Simulation summary

| Compound | Space group | Case | Theory | Remark | Result |
|---|---|---|---|---|---|
| Si | - | Ga substitutional paired with an In substitutional (Ga_Si–In_Si), ground-state configuration in each charge state | HSE06 | the pair may not be bound | relaxation volume (charge -2, Fermi level at the valence band top) 14.5 Å³; relaxation volume (charge -2, Fermi level at the conduction band bottom) 20.2 Å³; slope of the formation energy with tensile biaxial strain in the (001) plane (charge -2, Fermi level at the valence band top) -112 meV/%; slope of the formation energy with tensile strain under uniaxial stress along [110] (charge -2, Fermi level at the valence band top, minimum over orientations) -54 meV/%; slope of the formation energy with tensile strain under uniaxial stress along [110] (charge -2, Fermi level at the valence band top, maximum over orientations) -50 meV/% |
| GaP | - | N-for-P substitution paired with H in an interstitial position (N_P–H_i), ground-state configuration in each charge state | HSE06 | not checked against measurements | relaxation volume (charge -1, Fermi level at the valence band top) -19.4 Å³; relaxation volume (charge -1, Fermi level at the conduction band bottom) -16.2 Å³; slope of the formation energy with tensile biaxial strain in the (001) plane (charge -1, Fermi level at the valence band top, minimum over orientations) 119 meV/%; slope of the formation energy with tensile biaxial strain in the (001) plane (charge -1, Fermi level at the valence band top, maximum over orientations) 126 meV/%; slope of the formation energy with tensile strain under uniaxial stress along [110] (charge -1, Fermi level at the valence band top, minimum over orientations) 52 meV/%; slope of the formation energy with tensile strain under uniaxial stress along [110] (charge -1, Fermi level at the valence band top, maximum over orientations) 71 meV/% |
| A-type La2O3 | - | N-for-O substitution paired with an O vacancy defect (N_O–Vac_O), most stable configuration on the diffusion path | r²SCAN | a rival form or path lies close; not checked against measurements | relaxation volume (charge -1, Fermi level at the valence band top) 9.4 Å³; relaxation volume (charge -1, Fermi level at the conduction band bottom) 9.1 Å³ |
| α-Al2O3 | R-3c | interstitial N, in the lowest form on its migration path | r²SCAN | not checked against measurements | relaxation volume (charge -3, Fermi level at the valence band top) 16.0 Å³; relaxation volume (charge -3, Fermi level at the conduction band bottom) -7.9 Å³ |
| AlRu | Pm-3m | off-center substitutional O at the Al site | r²SCAN | it's magnetic in only some functionals | relaxation volume (216-site supercell) -0.2 Å³; distance from the defect atom to the nearest Al atom 1.81 Å; displacement of the O defect atom from the center of its site 1.43 Å; Bader charge of the O defect atom -1.24 e |
| β-Ga2O3 | C2/m | Sb in an interstitial position (Sb_i), most stable configuration on the diffusion path | r²SCAN | a rival form or path lies close; not checked against measurements | relaxation volume (charge +3, Fermi level at the valence band top) 21.0 Å³; relaxation volume (charge +3, Fermi level at the conduction band bottom) 42.6 Å³ |
| AlNi | Pm-3m | Sn-for-Al substitution (Sn_Al) | r²SCAN | - | relaxation volume (216-site supercell) 7.7 Å³; distance from the defect atom to the nearest Ni atom 2.56 Å; Bader charge of the Sn defect atom 0.07 e |
| GaN | - | Ti in an interstitial position (Ti_i), ground-state configuration in each charge state | HSE06 | not checked against measurements | relaxation volume (charge +3, Fermi level at the valence band top) 16.4 Å³; relaxation volume (charge +3, Fermi level at the conduction band bottom) 34.7 Å³; slope of the formation energy with tensile biaxial strain in the (001) plane (charge +3, Fermi level at the valence band top) -399 meV/%; slope of the formation energy with tensile strain under uniaxial stress along [100] (charge +3, Fermi level at the valence band top) -135 meV/% |